Calculated properties

## triclinic GaTa$_{52}$Se$_{27}$ [P1, #1]
r2SCAN+D4 results
G-modulus: 30 GPa
elastic modulus: 78 GPa

## MnFe4Co2Al [Pmma], (001) surface
r2SCAN results
E$_{vac}$ − E$_F$: 3.77 eV

## rhombohedral In$_4$SnS$_8$ (11$\bar{2}$0) [R3m, #160]
r2SCAN+rVV10 results
γ$_{surf}$: 0.56 J m-2

## sillenite-type Bi$_{12}$TiO$_{20}$
HSE06 results
theoretical E$_g$^dir: 3.94 eV

## tetragonal Na$_2$Fe$_2$Co$_5$Ni$_3$P$_6$ [P$\bar{4}$m2, #115]
r2SCAN results
volume: 12.9 Å3/atom

## trigonal Ga$_{23}$Sn$_2$As$_{11}$P$_{12}$ (01$\bar{1}$4) [P3m1, #156]
r2SCAN results
γ$_{surf}$: 0.76 J m-2

## RbGa2Al5O2N6 [Cmc21]
HSE06 results
theoretical E$_g$^dir: 4.34 eV

## tetragonal CuGaSi$_2$P$_4$ [I$\bar{4}$2m, #121]
r2SCAN results
G-modulus: 64 GPa
elastic modulus: 158 GPa

## orthorhombic Cr$_2$B (001)
r2SCAN results
γ$_{surf}$: 3.48 J m-2

## double perovskite Ca$_2$MgWO$_6$
r2SCAN results
magnetic moment: 0.00 Bohr magnetons per atom

## CaBe3O4 [Pmn21]
HSE06 results
theoretical E$_g$^dir: 6.45 eV

## hexagonal CoNiSn [P6$_3$/mmc, #194], elements: metals
r2SCAN results
minimum site-exchange energy of two unlike atoms: 0.54 eV

## orthorhombic Ac$_3$AlO$_6$ [Cmc2$_1$, #36]
r2SCAN results
magnetic moment: 0.00 Bohr magnetons per atom

## tetragonal BaSr(CN$_2$)$_2$ [P4/nbm, #125]
r2SCAN results
heat of formation: -0.94 eV/atom

## monoclinic ReOsPt$_2$Ag$_2$ (001) [P2/m, #10], sites: 2
the study of adsorption in the RPA (on RPBE's orbitals and structures) results
RPA energy of atop CO relative to its most stable non-atop site: -0.04 eV

## orthorhombic Ni$_3$Ge$_2$Si [Pmmn, #59]
r2SCAN results
theoretical electronic band gap: 0.00 eV

## trigonal SnTe$_2$ [P$\bar{3}$m1, #164]
r2SCAN results
heat of formation: -0.16 eV/atom

## tetragonal Mo$_3$Ge$_2$Si$_4$ [P4/nmm, #129]
r2SCAN results
heat of formation: -0.34 eV/atom

## orthorhombic La$_4$FeIr$_5$ [Pbam, #55]
r2SCAN results
heat of formation: -0.68 eV/atom

## CdAl2O4 [R-3m], (10-11) surface
r2SCAN results
valence band maximum below the vacuum level: 5.81 eV

## Co5Ni4 [I4/mmm]
r2SCAN results
G-modulus: 100 GPa
elastic modulus: 261 GPa

## potassium graphite (KC$_8$)
r2SCAN results
ρ: 1.99 g/cm³
E$_{hull}$ (compound itself excluded from the hull): -19 meV atom⁻¹
cohesion energy: 6.91 eV/atom
N(E$_F$): 0.20 per eV per atom

## monoclinic BiMgO(PO$_4$) [P2$_1$/c, #14]
r2SCAN results
ρ: 5.66 g/cm³
E$_{hull}$ (compound itself excluded from the hull): -22 meV atom⁻¹
cohesion energy: 5.05 eV/atom

## orthorhombic CoSi [Cmcm, #63]
r2SCAN results
ρ: 6.68 g/cm³
cohesion energy: 4.87 eV/atom
N(E$_F$): 0.492 per eV per atom
experiment: CoSi (FeSi type, P213): density 6.592 g/cm³ (X-ray)

## Cu8Mo3O16(SO4) [Pm]
HSE06 results
heat of formation: -1.25 eV/atom

## triclinic Sr$_2$MnGe$_3$(PO$_4$)$_6$ [P$\bar{1}$, #2]
r2SCANh results
volume: 11.8 Å3/atom

## triclinic LuSc$_{22}$MoSe$_{24}$S$_{24}$ [P1, #1], temperature: 600, phases: crystal
r2SCAN results
volume of the crystal at 600 K from ab initio molecular dynamics: 22.08 Å3/atom

## cubic MgVRuIr [F$\bar{4}$3m, #216]
r2SCAN results
heat of formation: -0.45 eV/atom

## YBiO4 [P2/c], Cr on Y's site
r2SCAN, against HSE06's band edges results
acceptor charge transition level referenced to the VBM: 2.08 eV

## Si4Se [Cmcm]
r2SCAN+rVV10 results
volume: 21.7 Å3/atom

## rhombohedral Na$_2$PtAl$_2$ [R$\bar{3}$m, #166]
r2SCAN results
volume: 18.1 Å3/atom

## monoclinic Sc$_3$Zr$_3$Ni$_2$ [Cm, #8]
r2SCAN results
remark: the magnetic order is undecided
magnetic moment: 0.15 Bohr magnetons per atom